According to HSEsol+SOC, the (11-20) face of ordered Ga0.75Al0.25N (space group R3m, rhombohedral) (4.7 Å film) has a VBM depth below vacuum of 6.17 eV.
At the r2SCAN+rVV10 level, the (001) surface of AuBiAs (space group P213) (6.6 Å film) shows a VBM depth below vacuum of 4.75 eV.
According to HISS+SOC, the (0001) face of hexagonal potassium bismuthide (space group P6_3/mmc, hexagonal) (5.4 Å film) has a VBM depth below vacuum of 2.20 eV.
At the HSE06@PBE level, a two-dimensional structure of Sn3S4Se2 (space group C2/m, monoclinic) (2 layers) shows a VBM depth below vacuum of 6.63 eV.
At the HSE06 level, the (11-20) face of strontium metatantalate (space group P-31m, trigonal) (7.9 Å film) shows a VBM depth below vacuum of 8.54 eV.
At the LDA level, a two-dimensional structure of HgNO3I (space group Pnma, orthorhombic) (2 layers) shows a VBM depth below vacuum of 6.54 eV.
According to GGA-PBEsol, the (010) face of Y2ScAlN4 (space group C2/m, monoclinic) (4.9 Å film) has a VBM depth below vacuum of 3.29 eV.
At the LDA level, the (11-20) face of calcium metagermanate (space group R-3, rhombohedral) (5.2 Å film) shows a VBM depth below vacuum of 6.11 eV.
According to GGA-PBEsol, the (001) surface of CdAs2 (space group P21/c) (12.3 Å film) has a VBM depth below vacuum of 4.99 eV.
At the LDA level, a neutral S vacancy (V_{S}) (next to 2 Mo and 1 W) in a sheet of WMoS2Te2 (36-atom cell) (remark: doubtful) shows a VBM depth below vacuum of 4.39 eV.
According to GGA-PBEsol, a (001) film of Sr2NF (about 13 Å thick, with H for the outermost F) has a VBM depth below vacuum of 2.64 eV.
According to GGA-PBEsol, the (100) surface of Rb2NiH4 (space group I4/mmm) (5.9 Å film) has a VBM depth below vacuum of 3.16 eV.
According to vdW-DF-C09, the (010) face of RbGeF2Cl (space group P2_1/m, monoclinic) (18.0 Å film) has a VBM depth below vacuum of 5.79 eV.
At the r²SCAN level, the (010) surface of MgZnO2 (space group Pmc21) (16.8 Å film) shows a VBM depth below vacuum of 5.19 eV.
According to GGA-PBEsol, the (110) surface of Rb3BAs2 (space group C2/c) (19.5 Å film) has a VBM depth below vacuum of 2.76 eV.
At the GGA-PBEsol level, the (010) face of Ge2Si5C (space group Cm, monoclinic) (9.2 Å film) shows a VBM depth below vacuum of 4.71 eV.
At the optB88-vdW level, the (11-20) face of Cs4ZnAs2 (space group R-3m, rhombohedral) (6.2 Å film) shows a VBM depth below vacuum of 1.22 eV.
According to HSEsol, the (100) face of MgGa2GeO6 (space group C2/c, monoclinic) (8.3 Å film) has a VBM depth below vacuum of 8.54 eV.
At the HISS level, the (100) face of nickel antimonate (space group P4_2/mnm, tetragonal) (9.3 Å film) shows a VBM depth below vacuum of 9.43 eV.
At the GGA-PBEsol level, a two-dimensional structure of GaBNP shows a VBM depth below vacuum of 5.43 eV.
According to HSE06, the (110) surface of Cu2HfS3 (space group C2/m) (3.6 Å film) has a VBM depth below vacuum of 6.22 eV.
According to HSE06+D3(BJ), a two-dimensional structure of Bi2Sb3GaTe9 (space group Cm, monoclinic) (2 layers) (remark: doubtful: this k-mesh is coarse for a metal) has a VBM depth below vacuum of 5.24 eV.
According to HSE06, the (100) face of InAl4As3Sb2 (space group C2, monoclinic) (4.7 Å film) has a VBM depth below vacuum of 5.03 eV.
According to HSEsol, the (100) surface of ZnAlNO (space group Pca21) (8.2 Å film) has a VBM depth below vacuum of 6.30 eV.